DFT results

| Compound | Symmetry | Case | Theory | Remark | Result |
|---|---|---|---|---|---|
| 4H-carborundum | - | vacant C lattice site, 4H polytype, quasicubic carbon site, +2 charge state, defect density 1 × 10²⁰ cm⁻³, without phonon-electron scattering | r2SCAN + T-matrix and Boltzmann transport | this method missed its lab check on dopants that give free carriers; the defect's scattering is probably a little low; a lower structure may have been missed; this charge state may not be the stable one | mean phonon-defect scattering rate τ⁻¹ at a frequency of 2 THz 0.42 ns⁻¹; mean phonon-defect scattering rate τ⁻¹ at a frequency of 3 THz 2.8 ns⁻¹; mean phonon-defect scattering rate τ⁻¹ at a frequency of 4 THz 18 ns⁻¹; mean phonon-defect scattering rate τ⁻¹ at a frequency of 6 THz 270 ns⁻¹; mean phonon-defect scattering rate τ⁻¹ at a frequency of 8 THz 110 ns⁻¹; mean phonon-defect scattering rate τ⁻¹ at a frequency of 12 THz 110 ns⁻¹ |
| diamond (carbon) | - | point defect Pt_C, q = +2, defect density 1×10²⁰ cm⁻³, without phonon-carrier scattering | HSE06 (partly with r2SCAN force constants) + T-matrix and Boltzmann transport | the same calculation in r2SCAN missed its lab check on dopants that give free carriers; from a small supercell, whose images affect the defect strongly | mean phonon-defect scattering rate τ⁻¹ at a frequency of 4 THz 160 ns⁻¹; mean phonon-defect scattering rate τ⁻¹ at a frequency of 6 THz 130 ns⁻¹; mean phonon-defect scattering rate τ⁻¹ at a frequency of 8 THz 44 ns⁻¹; mean phonon-defect scattering rate τ⁻¹ at a frequency of 12 THz 40 ns⁻¹; mean phonon-defect scattering rate τ⁻¹ at a frequency of 16 THz 88 ns⁻¹; mean phonon-defect scattering rate τ⁻¹ at a frequency of 24 THz 120 ns⁻¹ |
| IGZO (ZnInGaO₄) | R3m, No. 160 | point defect Na_Ga, modeled as ordered, q = -2 defects at 1E20/cm³, no phonon scattering by electrons or holes | HSE06 (partly with r2SCAN force constants) + T-matrix and Boltzmann transport | the same calculation in r2SCAN missed its lab check on dopants that give free carriers; the defect's scattering is probably a little low; the real, disordered material conducts heat much less well | mean phonon-defect scattering rate τ⁻¹ at a frequency of 0.5 THz 0.025 ns⁻¹; mean phonon-defect scattering rate τ⁻¹ at a frequency of 1 THz 0.36 ns⁻¹; mean phonon-defect scattering rate τ⁻¹ at a frequency of 1.5 THz 1.7 ns⁻¹; mean phonon-defect scattering rate τ⁻¹ at a frequency of 2 THz 7.4 ns⁻¹; mean phonon-defect scattering rate τ⁻¹ at a frequency of 3 THz 48 ns⁻¹; mean phonon-defect scattering rate τ⁻¹ at a frequency of 4 THz 43 ns⁻¹ |
| elemental silicon (Si) | - | point defect Co_Si, q = +1, defect density 1×10²⁰ cm⁻³, without phonon-carrier scattering | HSE06 (partly with r2SCAN force constants) + T-matrix and Boltzmann transport | the same calculation in r2SCAN missed its lab check on dopants that give free carriers; from a small supercell, whose images affect the defect strongly | mean phonon-defect scattering rate τ⁻¹ at a frequency of 1 THz 0.12 ns⁻¹; mean phonon-defect scattering rate τ⁻¹ at a frequency of 1.5 THz 0.65 ns⁻¹; mean phonon-defect scattering rate τ⁻¹ at a frequency of 2 THz 2.7 ns⁻¹; mean phonon-defect scattering rate τ⁻¹ at a frequency of 3 THz 210 ns⁻¹; mean phonon-defect scattering rate τ⁻¹ at a frequency of 4 THz 95 ns⁻¹; mean phonon-defect scattering rate τ⁻¹ at a frequency of 6 THz 100 ns⁻¹ |
| magnesium monoxide (MgO) | - | point defect Cl_O, q = +1, defect density 1×10²⁰ cm⁻³, without phonon-carrier scattering | r2SCAN + T-matrix and Boltzmann transport | this method missed its lab check on dopants that give free carriers; the defect's scattering is probably a little low | mean phonon-defect scattering rate τ⁻¹ at a frequency of 2 THz 0.11 ns⁻¹; mean phonon-defect scattering rate τ⁻¹ at a frequency of 3 THz 0.63 ns⁻¹; mean phonon-defect scattering rate τ⁻¹ at a frequency of 4 THz 2.5 ns⁻¹; mean phonon-defect scattering rate τ⁻¹ at a frequency of 6 THz 32 ns⁻¹; mean phonon-defect scattering rate τ⁻¹ at a frequency of 8 THz 170 ns⁻¹; mean phonon-defect scattering rate τ⁻¹ at a frequency of 12 THz 190 ns⁻¹ |
| gallium monoarsenide (GaAs) | - | point defect Se_As, q = +1, defect density 1×10²⁰ cm⁻³, without phonon-carrier scattering | r2SCAN + T-matrix and Boltzmann transport | this method missed its lab check on dopants that give free carriers; the defect's scattering is probably a little low | mean phonon-defect scattering rate τ⁻¹ at a frequency of 0.5 THz 0.0025 ns⁻¹; mean phonon-defect scattering rate τ⁻¹ at a frequency of 1 THz 0.054 ns⁻¹; mean phonon-defect scattering rate τ⁻¹ at a frequency of 1.5 THz 0.64 ns⁻¹; mean phonon-defect scattering rate τ⁻¹ at a frequency of 2 THz 4.8 ns⁻¹; mean phonon-defect scattering rate τ⁻¹ at a frequency of 3 THz 5.6 ns⁻¹; mean phonon-defect scattering rate τ⁻¹ at a frequency of 4 THz 4.7 ns⁻¹ |